Compound  Space group  Case  Theory  Calculated band gap [eV]  experiment
K2AgF4  I4/mmm  +0.75% biaxial strain in the (110) plane  vdW-DF-C09  0.00  -
O2Si  #33  uniaxially strained by -3% along [001]  PW91  5.96  unstrained O2Si (amorphous): band gap = 8.9 eV (approximate)
S3TeVW  #156  cell parameters taken from TaWS3Te  DFT (r2SCAN)  0.00  -
MgO3Ti  #221  -  GW (G0W0@PBE)  2.26  MgO3Ti (R-3): band gap = 3.7 eV (298 K)
GeIr6Si2  #174  -  DFT-PBE  0.00  -
La2Nb2O9  #12  -  DFT-PBEsol  0.00  -
AsGaInP  #156  -1.2% biaxial strain parallel to (0001)  DFT (LDA)  0.00  -
AlN4ScY2  #160  R3m ordering, 30% unlike pairs  DFT-PBE  0.16  -